Crystal; Space group; System; Functional; Remark; Isotropic ²⁷Al HFCC [MHz]; ²⁷Al anisotropic hyperfine constant b (A∥ = a + 2b) [MHz]
wurtzite aluminium nitride; No. 186; Zn_{Al}-V_{Al} pair, charge 0, spin 1, about Cs symmetry, nucleus: Al with 4 N at 1.87 to 1.88 Å, 5.11 Å from the atom with the most spin, mean of 2 alike; r²SCAN on HSE06 geometries; "the ground state is unsure; may be spin-contaminated; the isotropic part lacks core polarization"; -15.0; 0.53